Calculated properties

formula & case & theory & remark & threshold defect concentration (lowering the lattice thermal conductivity at 300 K by 10%) [cm⁻³] & threshold defect concentration (lowering the lattice thermal conductivity at 300 K by 50%) [cm⁻³] \\
\hline
4H-silicon carbide & tellurium dopant on a carbon site (Te_C), 4H, C k site, neutral defect, directionally averaged & r2SCAN + T-matrix and Boltzmann transport & this method missed its lab check & 1e+18 & 3.1e+19 \\